First-principles data

crystal  space group  system  method  theoretical E$_{gap}$ [eV]
K2CdCl4  C2/m  (100) surface, 17.2 Å film  GGA-PBEsol  3.67